Computed values

[MACE-MPA-0 (machine-learned potential)] TaTiSi [#139]: shear modulus (Hill average) = 104.5 GPa, Young's modulus (Hill average) = 261.5 GPa, elastic constant C11 = 264.5 GPa, elastic constant C12 = 155.0 GPa, elastic constant C13 = 94.06 GPa, elastic constant C33 = 367.5 GPa
[r2SCAN] LiLa2NbO6 [#14], -0.5% (001) biaxial strain: energy relative to the unstrained cell = 0.332 meV/atom, mean in-plane stress, positive in tension = -0.839 GPa
[r²SCAN+SOC] Mg3Y [I4/mmm]: density of states within about 0.2 eV of the Fermi level = 0.577 states/eV per atom
[r2SCAN] TiMo3CN3 [#221]: formation energy = -0.5 eV per atom